- NiPt (space group R-3m), (11-20) surface, 8.1 Å film: PBE average nearest-neighbor distance 2.553 angstrom, extent of the slab's atomic coordinates along the surface normal 6.698 angstrom, minimum nearest-neighbour distance 2.485 angstrom
- WMo3 (space group Cmmm), (010) surface, 4.5 Å film: PBE work function 4.40 eV
- Ga2AlP2As (space group Cm, monoclinic), neutral V_Ga center (next to 2 As and 2 P), 36-atom host supercell: PBEsol mean radial shift ⟨Δr⟩ of the defect's first neighbours (negative if inward) -0.215 angstrom, maximum host-atom displacement 0.281 angstrom
- Si5C2Ge3 (space group I-4m2, tetragonal), (100)-oriented surface, film 7.2 angstroms in thickness: PBEsol average nearest-neighbor distance 2.131 angstrom, extent of the slab's atomic coordinates along the surface normal 7.115 angstrom, minimum nearest-neighbour distance 1.833 angstrom
- H2P2ZrO6, neutral P vacancy in a sheet, 33-atom cell, from the pure elements: PBE (remark: doubtful) energy of formation 7.60 eV
- magnesite (MgCO3) (space group R-3c), B substituting for C, 25% B: MS2 net magnetic moment of the simulation cell (spin only) 1 μB, maximum atom-resolved spin moment 0.285 μB
- AuGa, (001)-oriented slab, approx. thickness 9 Å, In instead of the outermost Ga: rev-vdW-DF2 (remark: doubtful) work function 4.36 eV
- MnWSi2 (space group Amm2, orthorhombic), (010)-oriented surface, film 4.5 angstroms in thickness: PBEsol (remark: doubtful) average nearest-neighbor distance 2.290 angstrom, extent of the slab's atomic coordinates along the surface normal 3.740 angstrom, minimum nearest-neighbour distance 1.969 angstrom